{"compound": "silicon (100) surface in the 2×1 reconstruction with one chlorine atom bonded to each dimer atom", "system": "C atom (in C4H10Ga; bonded to 2 H, C and Ga; one of 2 alike) of reacted GaEt3 (split into C4H10ClGa (with Cl from the slab, with no bond to the surface) and C2H5 (on Si)), coverage 0.85 per nm²", "method": "r2SCAN on r2SCAN+rVV10 geometries", "remark": "other products may be lower", "atoms-in-molecules (AIM) charge on C in the ground state [e]": -0.39, "q_Bader(C) with the core hole (hole charge included) [e]": -1.19, "adsorbate Bader electron gain in the core-hole state (overstates charge transfer)": 0.16}
{"compound": "clean Cu(111) surface", "system": "HfCl4 adsorbed on a full inhibitor layer of ethanethiol (bound by EtSH → C2H5S* + ½ H2; 6.1 per nm²), 1.48 nm² cell", "method": "rev-vdW-DF2//r2SCAN+rVV10", "remark": "not checked against measurements", "adsorption energy for molecular (undissociated) adsorption, negative if favourable [eV]": -0.27}